First-principles data

PBEsol on HSE06 geometries run on pseudomorphic In0.5Ga0.5As on InP(001), model's 40 P atoms bonded to four In in the InP in a stack (remark: atoms' shifts narrowly missed their lab check; one small model of the interface; the alloy is an ordered stand-in) finished: average initial-state binding-energy shift ΔEB of the P 2p level from its mean in the interior of the InP = 0.00 eV, lower end of the range of initial-state P 2p binding energy shifts from the average line inside the InP = 0.00 eV, highest initial-state P 2p core-level shift with respect to the mean in the InP interior = 0.01 eV